Simulation summary

phenol adsorbed on α-quartz SiO2(0001) with 9.7 geminal silanols per nm², coverage 0.70 per nm², intact
functional: r²SCAN+rVV10
smallest H-acceptor separation among surface-donated O-H···O hydrogen bonds: 1.62 Å
largest Δr(O–H) upon adsorption: 0.016 Å
largest Δr(C–O) upon adsorption: 0.013 Å

amorphous In-Ga-Zn oxide (In:Ga:Zn = 10:1:1), In atom (bonded to 5 O at 2.05 to 2.23 Å), defect-free, quenched sample 2
functional: HSE06 on r²SCAN geometries
remark: such values missed their lab check, which had only other elements; a learned potential made the glass
¹¹⁵In quadrupolar coupling constant C_Q: 278 MHz

second intermediate (IM2) in Si-N bond cleavage by HF(aq) in silicon nitride modeled as the cluster SiF₃-NHSiH₃, 3 further explicit waters, etchant at 1 mol/L, associative path; at this point: adduct
functional: B3LYP-D4/C-PCM
interatomic distance r(Si-N) for the bond to the departing group: 1.910 Å

α-AlF3(01-12) at its fivefold site, reaction Al* + 3 F* + H(Me2amd)(g) → Al vacancy + AlF2(Me2amd)(g) + HF(g) (Me2amd = N,N'-dimethylacetamidinate) at a top Al atom (originally bonded to 5 F), 1.92 nm² cell
functional: RPBE//r²SCAN+rVV10
remark: r2SCAN+rVV10 missed its lab check on which materials etch
energy change of the overall reaction per etched atom: 2.98 eV